Q: What does HSE06 ΔSCF on r2SCAN+rVV10 geometries give for a surface Al atom (bonded to 5 O, and to O of the adsorbate; 0.2 Å below the adsorbate-free surface's top heavy atom; one of 2 alike) beside reacted acetic acid (split into C2H3O2 (on Al) and H (on O)) on clean (1-102)-oriented α-Al$_2$O$_3$ surface (coverage 0.82 per nm²) (remark: other products may be lower)?
A: The Al 2p3/2 BE shift from the substrate signal is 0.19 eV.

Task: estimate the HSE06-D3(BJ)//r2SCAN+rVV10 result for the reaction Sc* + 3 F* + 3 Zn(C2H5)2(g) → Sc vacancy + Sc(C2H5)3(g) + 3 ZnF(C2H5)(g) at a top Sc atom (originally bonded to 5 F) on fivefold-coordinated site on ScF$_3$(100) (1.62 nm² cell) (remark: r2SCAN+rVV10 missed its lab check on which materials etch; includes a rearrangement of the surface; the vacancy's form may be peculiar to r2SCAN+rVV10).
Answer: overall reaction energy per removed atom 9.94 eV

Task: estimate the DFT-r2SCAN result for an O atom (bonded to 2 In and 3 Zn; to 1 In and 3 Zn without the defect; 3.85 Å from the defect) at interstitial H (charge +1; as a hydroxyl; nearest metals Zn at 2.5 Å, Zn at 2.5 Å, Zn at 2.5 Å, Zn at 2.6 Å and Zn at 2.8 Å) in amorphous In-Ga-Zn-O (In:Ga:Zn = 5:1:6) (remark: such values missed their lab check; a learned potential made the glass; includes a lasting rearrangement of the glass).
Answer: ¹⁷O quadrupolar coupling constant C_Q -2.14 MHz and η$_Q$ 0.52

Q: What does r2SCAN+rVV10//rev-vdW-DF2 give for the decomposition of surface-bound CH$_3$CH to surface-bound CH$_3$C and hydrogen adatom on Ir(100) (remark: not checked against measurements)?
A: The reaction energy relative to isolated adsorbed species, without coadsorbate interactions is -0.95 eV.

Task: estimate the r2SCAN+rVV10 result for a C atom (bonded to 3 H and Al; one of 2 alike) of intact adsorbed AlMe3 on bare (100)-oriented germanium surface with asymmetric dimers in a primitive (2×2) pattern (coverage 0.78 per nm²) (remark: at best metastable, as a reacted form is lower).
Answer: distance from C to its nearest bonded H neighbour 1.09 Å, largest bonded C–H distance 1.10 Å, internuclear distance of the carbon-aluminum bond 1.95 Å and height h above the top non-H atom of the adsorbate-free slab 1.3 Å

Q: What does rev-vdW-DF2 give for the reaction Zr(CH3)F3* → ZrF3* + CH3* on Al-terminated D023-ZrAl3(110) (remark: this method missed its lab check)?
A: The forward activation barrier from the adsorbed reactant is 1.00 eV.

Q: What does r2SCAN on r2SCAN+rVV10 geometries give for reacted SiCl2 (turned into Cl2HOSi (with OH from the slab, on Si)) on (2×1)-reconstructed Si(100) surface with one Si–OH and one Si–H per dimer, all Si–OH on the same side of the row (coverage 0.85 per nm²) (remark: the surface is metastable, as it has a lower form; other products may be lower)?
A: The vacuum-level shift upon adsorption (vs. the adsorbate-free surface) is 0.49 eV.

Q: What does HSE06 on r2SCAN geometries give for an O atom (bonded to 1 In, 1 Ga and 1 Zn at 1.78 to 2.10 Å) in amorphous In-Ga-Zn-O (In:Ga:Zn = 3:1:1) (defect-free, quenched sample 6) (remark: such values missed their lab check; a learned potential made the glass)?
A: The ¹⁷O quadrupolar coupling constant C_Q is 5.15 MHz.

Q: What does optB88-vdW on rev-vdW-DF2 geometries give for an ordered monolayer of the carboxylic acid C11H5F17O2 (R-COOH → RCOO* + ½ H2, R = 1H,1H,2H,2H-perfluorodecyl) on bare Al(111) substrate (2.42 molecules per nm², 1 per cell) (remark: this kind of calculation missed its lab check; such changes were mostly too negative; noisy by about 0.05 eV; a thicker slab binds a little more weakly)?
A: The ΔΦ is -0.68 eV.

Task: estimate the rev-vdW-DF2 result for an ordered monolayer of the carboxylic acid C7H5F9O2 (R-COOH → RCOO* + H*, R = 1H,1H,2H,2H-perfluorohexyl, H* on a surface anion) on bare monoclinic WO$_3$(001) substrate (3.69 molecules per nm², 2 per cell) (remark: this kind of calculation missed its lab check; such tilts were far too large; protons moved, so the layer isn't quite the equation's product).
Answer: average angle between the molecular tails and the surface normal 26.5 deg

Q: What does CCSD(T)//ωB97X-D3(BJ) give for the gas-phase dissociation SiCl2(OtBu) → SiCl2 + OtBu (remark: not checked against measurements)?
A: The BDE at 0 K is 3.17 eV.

Q: What does DD-r2SCAN give for the point defect $\mathrm{Al_{Ti}}$ in tetragonal SrTiO$_3$ (I4/mcm, tetragonal) (net spin 1 μB at charge 0 and 0 μB at charge -1) (remark: one charge is never the lowest (negative U); depends on the cell's size; the host itself traps this carrier about as well; may include a distortion of the host itself)?
A: The trap level E$_t$ − E$_v$ (0/1-) is 0.55 eV and the trap depth E$_c$ − E$_t$ (0/1-) is 3.20 eV.

Task: estimate the ωB97M-V//r2SCAN+rVV10 result for GaMe3 adsorbed on AlN(0001), with three F for every four top Al atoms (coverage 1.00 per nm², reacted: split into GaC2H6 (on Al and F) and CH3 (on Al), 1 Ga-C bond opened) (remark: not checked against measurements; the slab has an unscreened polarization field; other products may be lower).
Answer: reactive adsorption energy E$_{ads}$ vs. gas-phase adsorbate (more negative = stronger binding) -2.79 eV

Task: estimate the harmonic transition-state theory on r2SCAN+rVV10//rev-vdW-DF2 result for the reaction HfCp2Cl* → HfCpCl* + (Cp)* on Si-terminated HfSi(210) (axes b < c < a) (remark: the same calculation in rev-vdW-DF2 missed its lab check on barriers).
Answer: 200 °C forward rate constant, log10(k/s⁻¹) 9.0, 300 °C forward rate constant, log10(k/s⁻¹) 9.7, 400 °C forward rate constant, log10(k/s⁻¹) 10.2 and log10 of the backward rate constant in site⁻¹ s⁻¹ at 300 °C and unit coverages 6.1

Q: What does HISS give for interstitial H in amorphous Sn-Zn-O with an Sn/Zn atomic ratio of 1/1 (155-atom sample no. 2, Fermi level at the conduction band minimum, against ½H2) (remark: a learned potential made the glass; the activation energy is too high, to judge by measurements on In-Ga-Zn oxides)?
A: The formation energy of the most stable site plus percolation barrier for migration, charge +1 is 0.28 eV.

Q: What does r2SCAN+rVV10 give for isolated Na atom on free-standing monolayer 1H-MoS$_2$ stretched biaxially by 6%, with two closest-spaced S vacancies on opposite faces (where it lands) (remark: this method missed its lab check)?
A: The distance from the sheet's mid-plane is 2.75 Å.